Simulation summary

| formula | system | theory | remark | result |
|---|---|---|---|---|
| a-InGaZnO (In:Ga:Zn = 4:1:1) | O atom (neighbours Zn at 1.97 Å (which has 5 O), Ga at 1.97 Å (4 O), In at 2.19 Å (3 O), In at 2.22 Å (6 O); 3.6 Å from the defect) at an O vacancy (charge 0; the missing O was bonded to 3 In; nearest metals In at 1.5 Å, In at 2.3 Å, In at 2.8 Å, In at 3.8 Å and In at 3.9 Å) | HSE06 on r2SCAN geometries | such values missed their lab check; a learned potential made the glass; includes a lasting rearrangement of the glass | ¹⁷O NMR quadrupolar coupling parameter C_Q 2.08 MHz; quadrupole asymmetry parameter η 0.77 |
| a-InGaZnO (In:Ga:Zn = 2:1:3) | O atom (bonded to 1 In, 1 Ga and 1 Zn; 3.33 Å from the defect) at an O vacancy holding one H (charge +1; as H on metal; the missing O was bonded to 2 In and 2 Zn; nearest metals Zn at 2.0 Å, In at 2.1 Å, In at 2.4 Å, Zn at 2.5 Å and Zn at 3.5 Å) | LAK on r2SCAN geometries | such values missed their lab check; a learned potential made the glass | ¹⁷O NMR quadrupolar coupling parameter C_Q 2.88 MHz |
| amorphous Ga-Zn oxide (Ga:Zn = 2:1) | O atom (bonded to 2 Ga at 1.80 to 1.83 Å), defect-free, quenched sample 6 | r2SCAN meta-GGA | such values missed their lab check; a learned potential made the glass | ¹⁷O NMR quadrupolar coupling parameter C_Q -5.24 MHz; quadrupole asymmetry parameter η 0.41 |
| gallium zinc oxide (amorphous, 5 Ga per 1 Zn) | O atom (bonded to 3 Ga; 2.89 Å from the defect) at interstitial H (charge +1; as a hydroxyl; nearest metals Ga at 2.3 Å, Ga at 2.4 Å, Ga at 2.7 Å, Ga at 2.9 Å and Ga at 3.0 Å) | LAK on r2SCAN geometries | such values missed their lab check; a learned potential made the glass | ¹⁷O NMR quadrupolar coupling parameter C_Q 4.65 MHz |
| gallium zinc oxide (amorphous, 1 Ga per 5 Zn) | O atom (bonded to 1 Ga and 3 Zn; 2.94 Å from the defect) at interstitial H (charge +1; as a hydroxyl; nearest metals Zn at 2.5 Å, Zn at 2.5 Å, Zn at 2.6 Å, Zn at 2.8 Å and Zn at 2.9 Å) | HSE06 on r2SCAN geometries | such values missed their lab check; a learned potential made the glass; includes a lasting rearrangement of the glass | ¹⁷O NMR quadrupolar coupling parameter C_Q -3.21 MHz |
| amorphous In-Ga oxide (In:Ga = 3:1) | O atom (bonded to 2 In and 1 Ga; to 3 In and 1 Ga without the defect; 1.69 Å from the defect) at an O vacancy (charge +2; the missing O was bonded to 2 In and 1 Ga; nearest metals Ga at 2.1 Å, In at 2.5 Å, In at 2.7 Å, In at 3.1 Å and In at 3.2 Å) | r2SCAN meta-GGA | such values missed their lab check; a learned potential made the glass | ¹⁷O NMR quadrupolar coupling parameter C_Q 4.49 MHz; quadrupole asymmetry parameter η 0.77 |
| amorphous In-Ga-Zn oxide (In:Ga:Zn = 2:3:1) | O atom (bonded to 1 In, 1 Ga and 2 Zn at 1.84 to 2.19 Å), defect-free, quenched sample 7 | r2SCAN meta-GGA | such values missed their lab check; a learned potential made the glass | ¹⁷O NMR quadrupolar coupling parameter C_Q -4.90 MHz; quadrupole asymmetry parameter η 0.33 |
| a-InGaZnO (In:Ga:Zn = 3:2:1) | O atom (bonded to 1 In and 2 Ga; 3.20 Å from the defect) at an O vacancy (charge +2; the missing O was bonded to 1 In and 2 Ga; nearest metals In at 1.9 Å, Ga at 2.2 Å, Ga at 2.7 Å, Ga at 3.4 Å and Ga at 3.5 Å) | HSE06 on r2SCAN geometries | such values missed their lab check; a learned potential made the glass; includes a lasting rearrangement of the glass | ¹⁷O NMR quadrupolar coupling parameter C_Q 5.37 MHz |
| indium gallium oxide (amorphous, 1 In per 1 Ga) | O atom (bonded to 1 In and 2 Ga; 3.98 Å from the defect) at an O vacancy holding two H (charge +2; as one H on metal and a hydroxyl; the missing O was bonded to 3 In and 1 Ga; nearest metals In at 2.0 Å, In at 2.2 Å, Ga at 2.4 Å, In at 2.8 Å and In at 3.8 Å) | r2SCAN meta-GGA | such values missed their lab check; a learned potential made the glass | ¹⁷O NMR quadrupolar coupling parameter C_Q 5.76 MHz; quadrupole asymmetry parameter η 0.20 |
| indium zinc oxide (amorphous, 1 In per 3 Zn) | O atom (bonded to 1 In and 3 Zn; 3.40 Å from the defect) at interstitial H (charge -1; as H on metal; nearest metals In at 1.8 Å, Zn at 2.5 Å, Zn at 2.6 Å, Zn at 2.7 Å and Zn at 3.2 Å) | HSE06 on r2SCAN geometries | such values missed their lab check; a learned potential made the glass; usually not the lowest form at this charge | ¹⁷O NMR quadrupolar coupling parameter C_Q 2.67 MHz |
| indium gallium oxide (amorphous, 1 In per 5 Ga) | O atom (bonded to 3 Ga; 2.83 Å from the defect) at an O vacancy with one H 2.8 Å away (charge -1; as H on metal; the missing O was bonded to 3 Ga; the metals nearest to the vacant site are Ga at 1.5 Å, Ga at 1.7 Å, Ga at 2.2 Å, Ga at 3.2 Å and Ga at 3.3 Å) | LAK on r2SCAN geometries | such values missed their lab check; a learned potential made the glass; metals trap two of the electrons, and in HSE06 such forms are almost never as stable as charge +1 | ¹⁷O NMR quadrupolar coupling parameter C_Q 4.91 MHz |
| indium zinc oxide (amorphous, 5 In per 1 Zn) | O atom (of a hydroxyl; neighbours In at 2.14 Å (which has 5 O), In at 2.15 Å (6 O); H at 1.000 Å; 1.0 Å from the defect) at interstitial H (charge -1; as a hydroxyl; nearest metals In at 2.6 Å, In at 2.7 Å, In at 2.7 Å, In at 3.0 Å and In at 3.1 Å) | LAK on r2SCAN geometries | such values missed their lab check; a learned potential made the glass; it may ionize in a larger cell; metals trap two of the electrons, and in HSE06 such forms are almost never as stable as charge +1; includes a lasting rearrangement of the glass | ¹⁷O NMR quadrupolar coupling parameter C_Q 5.36 MHz; quadrupole asymmetry parameter η 0.60 |